First-principles data

[Stillinger-Weber (force field)] Cd₃Zn₂SSe₄ (R3m, rhombohedral) (remark: without LO-TO splitting): ω_max(Γ) = 369 1/cm
[PET-OMAD-S (machine-learned potential)] intermetallic Ti₅Ta (P-62m, hexagonal) (remark: without LO-TO splitting): ω_max(Γ) = 286 1/cm
[PET-OMAD-S (machine-learned potential)] In₄Al₃N₆As (R3m, rhombohedral) (remark: without LO-TO splitting): ω_max(Γ) = 778 1/cm
[DFT-r2SCAN] Ag₂RhO₂F (P-3m1, trigonal) (remark: without LO-TO splitting): ω_max(Γ) = 483 1/cm
[DFT-r2SCAN] SrMg2Ti2O7 (Imm2), at 4 GPa (remark: without LO-TO splitting): ω_max(Γ) = 805 1/cm
[BLYP+D3(BJ)] CaBi₂O₆ (calcium bismuth oxide) (P-31m, trigonal), -1% biaxial strain in the (0001) plane (remark: without LO-TO splitting): ω_max(Γ) = 538 1/cm
[optB88-vdW] HfSSe (P-3m1) (remark: without LO-TO splitting): ω_max(Γ) = 312 1/cm
[DFT-r2SCAN] BaLaNi₂Ru₂Ge₄ (C222, orthorhombic) (remark: without LO-TO splitting): ω_max(Γ) = 283 1/cm
[HISS] Sn₆SiO₈ (F-43m, cubic), at 5 GPa (remark: without LO-TO splitting): ω_max(Γ) = 916 1/cm
[DFT-r2SCAN] CuPt-ordered Ga2AsSb (R3m) (remark: without LO-TO splitting): ω_max(Γ) = 252 1/cm
[DFT-PBEsol] Ca₂LaTaO₆ (calcium lanthanum tantalum oxide) (R-3, rhombohedral), +0.8% biaxial strain in the (0001) plane (remark: without LO-TO splitting): ω_max(Γ) = 743 1/cm
[r²SCAN+D3(BJ)] Ti₃S₃Se₂Te (R3, rhombohedral), at 0.5 GPa (remark: without LO-TO splitting): ω_max(Γ) = 364 1/cm
[GFN1-xTB (tight binding)] Ga₄NAs₃ (Pmm2, orthorhombic) (remark: without LO-TO splitting): ω_max(Γ) = 370 1/cm
[DFT-r2SCAN] intermetallic BaGa₃In (I4mm, tetragonal) (remark: without LO-TO splitting): ω_max(Γ) = 168 1/cm
[DFT (LDA)] ZrTiAs₂ (zirconium titanium arsenide) (P-3m1, trigonal) (remark: without LO-TO splitting): ω_max(Γ) = 267 1/cm
[DFT-PBEsol] Rb₂NaZnF₆ (rubidium sodium zinc fluoride) (Fm-3m, cubic) (remark: without LO-TO splitting): ω_max(Γ) = 442 1/cm